According to r2SCAN+rVV10, an N atom (bonded to 2 C and Si, and to Zn of the surface) of intact adsorbed SiH3(NMe2) on pristine surface of amorphous InGaZnO4 (adsorption density 0.86 nm⁻²) (remark: one small patch, and a learned potential made the glass; at best metastable, as a reacted form is lower) has a shortest bond length N-C of 1.47 Å, a longest bond length N-C of 1.48 Å, a bond length N-Si of 1.93 Å, a bond length N-Zn (to the surface) of 2.00 Å and a height above the adsorbate-free surface's top heavy atom of 0.4 Å.
At the r2SCAN+rVV10 level, Si-doped wurtzite ZnO with Si on 4.17% of cation sites and charge-compensating vacancies on 4.17% of cation sites (stress-free, Zn44Si2O48 SQS supercell, one configuration) shows a density of 5.528 g/cm³, an effective polar phonon frequency (perpendicular to c) of 392 cm-1 and an effective polar phonon frequency (along c) of 365 cm-1.
According to GGA-PBEsol, monoclinic P21/c Hf0.5Zr0.5O2 with 18.8% cation-site Nd doping and 4.69% of O sites vacant for charge compensation (stress-free, Hf13Zr13Nd6O61 SQS supercell, one configuration) (remark: a more distorted form of the stress-free monoclinic phase is lower) has a mean static permittivity (at fixed strain) of 19.5, a lowest principal static permittivity (at fixed strain) of 17.1, a middle principal static permittivity (at fixed strain) of 20.2 and a highest principal static permittivity (at fixed strain) of 21.3.
At the DD-r2SCAN level, the point defect Ga_C in cubic diamond (carbon) (N↑ − N↓ equivalent to 2 μB at q = +1 and 1 μB at q = 0) (remark: such values missed their lab check) shows a relaxation energy (charge +1, from the geometry of charge 0) of 0.19 eV, a Huang Rhys factor (charge +1, from the geometry of charge 0) of 2.8, an effective phonon energy (charge +1, along the +1/0 configuration coordinate) of 68 meV, a relaxation energy (charge 0, from the geometry of charge +1) of 0.24 eV, a Huang Rhys factor (charge 0, from the geometry of charge +1) of 2.9 and an effective phonon energy (charge 0, along the +1/0 configuration coordinate) of 83 meV.